DFT results

gaseous SiHF2Br (name: bromodifluorosilane) was studied in ωB97M-V without VV10//ωB97X-D3(BJ), where its electric dipole moment equals 1.19 D and its mean static electronic polarisability equals 6.70 Å³.
gaseous MoCpH(CO) (name: carbonyl(cyclopentadienyl)hydridomolybdenum) was studied in ωB97M-V without VV10//ωB97X-D3(BJ), where its electric dipole moment equals 4.08 D.
gaseous AlC6H16NO, the monomer of Al2(C2H6NO)2(Et)4 (C2H6NO has SMILES NCC[O-]) (from the crystal with space group P21/c, 2 formula units per primitive cell) was studied in rev-vdW-DF2, where its electric dipole moment equals 4.69 D and its lowest harmonic vibrational wavenumber equals 39 cm^-1.
gaseous IrCp(C4H6) (C4H6: butadiene) was studied in PBE0-D3(BJ), where its molecular dipole moment equals 1.33 D, its energy of the highest occupied molecular orbital equals -5.72 eV, its computed HOMO-LUMO energy gap equals 5.54 eV, its zero-point vibrational energy equals 455.9 kJ mol⁻¹, its S°(298 K) equals 388 J/(mol K) and its harmonic wavenumber of the most intense infrared absorption equals 3118 cm^-1.
Within rev-vdW-DF2, gaseous Co(C15H21Si) (C15H21Si has SMILES CC1=C(C)C(C[Si](C)(C)c2ccc[cH-]2)=C1C) (from the crystal with space group P-1, 4 formula units per primitive cell) is found to have an electric dipole moment of 1.33 D and a mean bond length ⟨d(Co–C)⟩ of 2.011 angstrom.
gaseous Hf(SiH3)I3 was studied in ωB97X-D3(BJ), where its electric dipole moment equals 1.05 D.
the Kr + Ag system (two neutral atoms in free space) (for the lowest state found, signed by the polarity of the silver end) was studied in scalar-relativistic r2SCAN, where its electric dipole moment at an internuclear distance of 1.3 Å equals -1.88 D, its electric dipole moment at an internuclear distance of 1.4 Å equals -2.09 D, its electric dipole moment at an internuclear distance of 1.5 Å equals -2.32 D, its electric dipole moment at an internuclear distance of 1.6 Å equals -2.55 D, its electric dipole moment at an internuclear distance of 1.8 Å equals -2.88 D and its electric dipole moment at an internuclear distance of 2 Å equals -2.97 D.
the C + Na system (two neutral atoms in free space) (for the lowest state found, signed by the polarity of the sodium end) was studied in scalar-relativistic r2SCAN, where its electric dipole moment at an internuclear distance of 1.3 Å equals 5.81 D, its electric dipole moment at an internuclear distance of 1.4 Å equals 3.80 D, its electric dipole moment at an internuclear distance of 1.5 Å equals 4.94 D, its electric dipole moment at an internuclear distance of 1.6 Å equals 5.60 D, its electric dipole moment at an internuclear distance of 1.8 Å equals 6.35 D and its electric dipole moment at an internuclear distance of 2 Å equals 6.94 D.
gaseous Nb(NtBu)H3 was studied in PBE0-D3(BJ), where its molecular dipole moment equals 0.61 D, its energy of the highest occupied molecular orbital equals -7.90 eV, its computed HOMO-LUMO energy gap equals 6.01 eV, its zero-point vibrational energy equals 383.0 kJ mol⁻¹, its S°(298 K) equals 382 J/(mol K) and its harmonic wavenumber of the most intense infrared absorption equals 1762 cm^-1.
the O + Ne system (two neutral atoms in free space) (for the lowest state found, signed by the polarity of the neon end) was studied in scalar-relativistic r2SCAN, where its electric dipole moment at an internuclear distance of 0.7 Å equals 4.54 D, its electric dipole moment at an internuclear distance of 0.8 Å equals 4.11 D, its electric dipole moment at an internuclear distance of 0.9 Å equals 3.84 D, its electric dipole moment at an internuclear distance of 1 Å equals 3.57 D, its electric dipole moment at an internuclear distance of 1.1 Å equals 3.25 D and its electric dipole moment at an internuclear distance of 1.2 Å equals 2.88 D.
Within PBE0-D3(BJ), gaseous SbH2(iBu) is found to have a molecular dipole moment of 1.06 D, an energy of the highest occupied molecular orbital of -6.89 eV, a computed HOMO-LUMO energy gap of 6.41 eV, a zero-point vibrational energy of 355.0 kJ mol⁻¹, a S°(298 K) of 375 J/(mol K) and a harmonic wavenumber of the most intense infrared absorption of 1950 cm^-1.
gaseous ZnCl2(C2H4) was studied in PBE0-D3(BJ), where its molecular dipole moment equals 3.64 D, its energy of the highest occupied molecular orbital equals -8.52 eV, its computed HOMO-LUMO energy gap equals 6.56 eV, its zero-point vibrational energy equals 145.0 kJ mol⁻¹, its S°(298 K) equals 381 J/(mol K) and its harmonic wavenumber of the most intense infrared absorption equals 1034 cm^-1.